Simulation summary

Task: estimate the hybrid DFT (HSE06) result for an Al-for-Ge substitution paired with a N-for-O substitution in alpha-quartz germanium dioxide (charge 0, spin 1, about C1 symmetry, nucleus: Ge with 3 O at 1.73 Å and 1 N at 1.88 Å, 1.88 Å from the atom with the most spin).
Answer: quadrupole coupling eQVzz/h of ⁷³Ge -23.4 MHz, field-gradient asymmetry η 0.43, net spin on the atom (in its Voronoi cell) 0.001 electrons, net s spin on the atom (in its PAW sphere) -0.009 electrons, net p spin on the atom (in its PAW sphere) -0.019 electrons and net d spin on the atom (in its PAW sphere) 0.012 electrons